* hydroxylated (-111) surface of monoclinic HfO2 with 2.3 terminal OH/nm² and 2.3 bridging OH/nm², band of the bend of OH bonded to Hf (one mode per cell) at the reacting site before the step OH* + aniline → NHPh* + H2O, 1.3 nm² cell: rev-vdW-DF2 (remark: such values missed their lab check in r2SCAN+rVV10) harmonic vibrational wavenumber ν̃ 679 cm⁻¹